## LuLiSe2 (#166)
HISS results
volume: 22.2 Å³ per atom

## Pd4Ge4SeS3 (#1)
LDA results
remark: doubtful: it includes the strain energy of another functional's geometry
energy of mixing from PdGeS and PdGeSe in the Pca21 structure: 9.441 meV/atom

## A15 Mo3Ge (#223), point defect Zr_{Mo}, 1/24 substitution
vdW-DF3-opt2 results
remark: doubtful: it includes the strain energy of another functional's geometry
substitution energy: -0.55 eV

## Ag2CaSrF8 (#97)
PBEsol results
density of states within about 0.4 eV of the Fermi level: 0.443 states/eV per atom
energy of mixing from CaAgF4 and SrAgF4 in the I4/mcm structure: 2.715 meV/atom